Calculated properties

Calculations on bismuth tantalate in P-1 with DFT-r2SCAN yield a formation energy per atom of -2.42 eV/atom.

Calculations on BaPt2O4 in Pnma with DFT-r2SCAN yield an atomic volume of 15.8 Å3/atom.

With r2SCAN+rVV10, we obtain for K3P4F3 in P2/m an atomic volume of 18.5 Å3/atom.

Calculations on KAlS2 (potassium aluminum sulfide) in I4/mcm with DFT-r2SCAN yield an atomic volume of 23.1 Å3/atom.

With a calculation of effective masses (r2SCAN on HSE06's structure, without spin-orbit coupling), we obtain for spinel CdIn2Se4 in Fd-3m an average effective mass of holes of 1.12 m_e, a conduction-band density of states effective mass of 0.07 m_e, an electron effective mass in the lightest direction of 0.08 m_e, a heaviest principal electron mass of 0.08 m_e, an energy separation to the next conduction band at the CBM of 0.95 eV and a hole density-of-states effective mass of 7.05 m_e. In experiments on CdIn2Se4 (phase not stated), the electron mass is 0.15 m_e (approximate, thermoelectric power).

With DFT-r2SCAN, we obtain for Li2TbN2 in I4/mmm (remark: 4f levels left out) a theoretical lowest direct bandgap of 0.49 eV.

With linear response in PBEsol, we obtain for antiperovskite Ti3TlC a λep of 0.31.

With DFT-r2SCAN, we obtain for ordered Hg0.25Zn0.75Se in I-42m a density of 6.10 g/cm³, an E_compound − E_competing phases of 10 meV atom⁻¹ and an E_coh per atom of 2.57 eV/atom.

With r2SCAN, of the electrons alone, at long wavelengths, we obtain for stibiocolumbite (NbSbO4) a RI of 2.374 and an optical birefringence of 0.038. Experimentally, it has a refractive index of 2.419 (stibiocolumbite, at 589 nm, middle principal value, natural mineral, may contain Ta).

With DFT-r2SCAN, we obtain for La2PI in R-3m a formation energy per atom of -1.68 eV/atom.

With r2SCAN+D4, we obtain for α-GeSe in Pnma a conduction-band density of states effective mass of 0.71 m_e, a closest approach in energy of the next band to the lowest conduction band in the vicinity of the CBM of 0.13 eV, an electron effective mass in the lightest direction of 0.11 m_e, a heaviest principal electron mass of 1.10 m_e, an energy separation to the next conduction band at the CBM of 1.56 eV and a hole density-of-states effective mass of 1.20 m_e.

With DFT-r2SCAN, we obtain for RuRhP2 (ruthenium rhodium phosphide) in P21/m a magnetic moment of 0.00 μ_B/atom.